Calculated properties

formula	space group	case	functional	remark	result
sodium magnesium nickel hydride (Na2Mg2NiH6)	#62	(101) surface plane, top layer Na, then NaH2	r2SCAN	-	offset of occupied surface levels above the VB edge 0.11 eV; energy of the lowest unoccupied surface state below the CBM 0.20 eV; mean of the two principal surface stresses (tension positive) 0.5 N/m
Ba2MgAs2	Cmc21	(100) surface, ending in Ba2MgAs2 over Ba2MgAs2	r²SCAN+rVV10	-	offset of occupied surface levels above the VB edge 0.19 eV; energy of the lowest unoccupied surface state below the CBM 0.13 eV; mean of the two principal surface stresses (tension positive) 0.0 N/m
gadolinium molybdenum oxide (Gd2Mo3O12)	#113	(201) surface plane, top layer O (out of 3 O), then O, O, Gd, 2 O (out of 3 O) and O	r2SCAN	-	offset of occupied surface levels above the VB edge 0.36 eV; mean of the two principal surface stresses (tension positive) 0.6 N/m
rock-salt CaSe	#225	(110) surface plane, top layer CaSe, then CaSe	r²SCAN+rVV10	-	offset of occupied surface levels above the VB edge 0.43 eV; mean of the two principal surface stresses (tension positive) 0.6 N/m
Ni3Sb4O6F6	#217	(100) surface plane, top layer a half layer of O2F2, then 2 Sb	r²SCAN+U	-	offset of occupied surface levels above the VB edge 0.46 eV; mean of the two principal surface stresses (tension positive) 1.0 N/m
gallium rhodium fluoride (GaRhF6)	#148	(01-12) surface plane, top layer F, then 2 F	r2SCAN	-	offset of occupied surface levels above the VB edge 0.73 eV; energy of the lowest unoccupied surface state below the CBM 0.15 eV; mean of the two principal surface stresses (tension positive) 0.6 N/m
Sr2ZnTeO6	C2/m	(001) surface, ending in half a plane of Zn over O	r2SCAN	-	offset of occupied surface levels above the VB edge 0.18 eV; mean of the two principal surface stresses (tension positive) -1.0 N/m
BaMgBiF	P4/nmm	(102) surface, ending in MgF over Bi	r²SCAN+rVV10	-	offset of occupied surface levels above the VB edge 0.27 eV; mean of the two principal surface stresses (tension positive) 0.5 N/m
ilmenite-type MgSnO3	#148	(10-14) surface plane, top layer a half layer of O, then 2 O and MgSn	r2SCAN	-	offset of occupied surface levels above the VB edge 0.96 eV; mean of the two principal surface stresses (tension positive) 1.8 N/m
bowieite (Rh2S3)	-	(010) surface plane, top layer S, then 2 S	r2SCAN	-	offset of occupied surface levels above the VB edge 0.14 eV; energy of the lowest unoccupied surface state below the CBM 0.17 eV; mean of the two principal surface stresses (tension positive) 1.2 N/m
zinc gold fluoride (ZnAu2F8)	#14	(011) surface plane, top layer F, then F, Au, F and F	r2SCAN	-	offset of occupied surface levels above the VB edge 1.09 eV; mean of the two principal surface stresses (tension positive) 0.2 N/m
zinc tantalum oxide (ZnTa2O6)	#44	(110) surface plane, top layer a half layer of O, then O and Ta	r2SCAN	-	offset of occupied surface levels above the VB edge 0.11 eV; mean of the two principal surface stresses (tension positive) -2.6 N/m
KAsO3	#19	(011) surface plane, top layer KO, then KO and O	r2SCAN	-	offset of occupied surface levels above the VB edge 0.11 eV; mean of the two principal surface stresses (tension positive) -0.1 N/m
BaSrTa2O7	Immm	(011) surface, ending in half a plane of Sr over 2 O	r2SCAN	-	offset of occupied surface levels above the VB edge 0.75 eV; energy of the lowest unoccupied surface state below the CBM 0.13 eV; mean of the two principal surface stresses (tension positive) 0.3 N/m
CHKN2	P212121	(011) surface, ending in H over H and N	r²SCAN+rVV10	-	offset of occupied surface levels above the VB edge 0.43 eV; mean of the two principal surface stresses (tension positive) 0.1 N/m
double perovskite Sr2AlTaO6	Fm-3m	(111) surface, ending in half a plane of Al over SrO3	r2SCAN	-	offset of occupied surface levels above the VB edge 0.12 eV; energy of the lowest unoccupied surface state below the CBM 0.91 eV; mean of the two principal surface stresses (tension positive) -2.4 N/m
Th2O(PO4)2	#64	(001) surface plane, top layer O, then P	r2SCAN	-	offset of occupied surface levels above the VB edge 0.97 eV; energy of the lowest unoccupied surface state below the CBM 0.22 eV; mean of the two principal surface stresses (tension positive) 1.2 N/m
Sm2O2Se	#164	(01-11) surface plane, top layer O, then Sm	r2SCAN	4f levels left out	offset of occupied surface levels above the VB edge 0.21 eV; mean of the two principal surface stresses (tension positive) 1.3 N/m
sillenite-type Bi12GeO20	-	(110) surface plane, top layer a half layer of Bi, then 3 O	r2SCAN	-	offset of occupied surface levels above the VB edge 0.13 eV; mean of the two principal surface stresses (tension positive) 0.0 N/m
BaCa2Ge3O9	#2	(010) surface plane, top layer O, then O, Ba, Ge and O	r2SCAN	-	offset of occupied surface levels above the VB edge 0.52 eV; mean of the two principal surface stresses (tension positive) 1.1 N/m
Ca2LaSbO6	P21/c	(10-1) surface, ending in O over O, O and Ca2LaSb	r2SCAN	-	offset of occupied surface levels above the VB edge 0.17 eV; energy of the lowest unoccupied surface state below the CBM 0.83 eV; mean of the two principal surface stresses (tension positive) 1.6 N/m
CaNb(PO4)2	#12	(11-1) surface plane, top layer a half layer of CaO2, then O	r2SCAN	-	offset of occupied surface levels above the VB edge 0.11 eV; mean of the two principal surface stresses (tension positive) -0.2 N/m
cubic perovskite CsSrF3	-	(210) surface plane, top layer a half layer of CsF, then SrF2	r2SCAN	-	offset of occupied surface levels above the VB edge 0.54 eV; mean of the two principal surface stresses (tension positive) 0.3 N/m
mercury cadmium sulfide (Hg3CdS4)	#121	(101) surface plane, top layer a half layer of Hg, then S, Hg, S and Cd	r²SCAN+rVV10	-	offset of occupied surface levels above the VB edge 0.23 eV; mean of the two principal surface stresses (tension positive) 0.1 N/m
beta-CaP2O6	-	(011) surface plane, top layer O, then O (out of CaO), Ca, Ca (out of CaO), PO3, 2 O, P and 3 O	r2SCAN	-	offset of occupied surface levels above the VB edge 1.42 eV; energy of the lowest unoccupied surface state below the CBM 0.26 eV; mean of the two principal surface stresses (tension positive) -0.3 N/m
GaP3O9	P21/c	(010) surface, ending in O over PO	r2SCAN	-	offset of occupied surface levels above the VB edge 0.93 eV; energy of the lowest unoccupied surface state below the CBM 0.21 eV; mean of the two principal surface stresses (tension positive) 1.0 N/m
Sn3(P2O7)2	#14	(11-1) surface plane, top layer O, then SnO, P and SnO	r2SCAN	-	offset of occupied surface levels above the VB edge 0.22 eV; energy of the lowest unoccupied surface state below the CBM 0.74 eV; mean of the two principal surface stresses (tension positive) 0.6 N/m
magnesium nickel oxide (Mg2NiO3)	#12	(10-1) surface plane, top layer Mg2NiO3, then Mg2NiO3	r²SCAN+U	-	offset of occupied surface levels above the VB edge 0.18 eV; energy of the lowest unoccupied surface state below the CBM 0.73 eV; mean of the two principal surface stresses (tension positive) 3.5 N/m
Ba3Bi2(PO4)4	#15	(20-1) surface plane, top layer BiO, then 3 O	r2SCAN	-	offset of occupied surface levels above the VB edge 0.31 eV; energy of the lowest unoccupied surface state below the CBM 1.06 eV; mean of the two principal surface stresses (tension positive) 1.1 N/m
cesium gold telluride (CsAuTe)	#51	(012) surface plane, top layer Te, then Cs	r²SCAN+rVV10	-	offset of occupied surface levels above the VB edge 0.12 eV; mean of the two principal surface stresses (tension positive) 0.1 N/m
α-B2O3	-	(01-11) surface plane, top layer BO2, then O	r2SCAN	-	offset of occupied surface levels above the VB edge 0.19 eV; mean of the two principal surface stresses (tension positive) -0.6 N/m
Sr2BN2Cl	Pnma	(101) surface, ending in Sr over N, Cl and B	r2SCAN	-	offset of occupied surface levels above the VB edge 0.24 eV; energy of the lowest unoccupied surface state below the CBM 1.51 eV; mean of the two principal surface stresses (tension positive) 0.1 N/m